First-principles data

ordered Al₀.₅Ga₀.₅BAs₂ [P4̄2m] was studied in PET-MAD-S 1.6 (machine-learned potential), where its volume per atom equals 18.0 Å³/atom.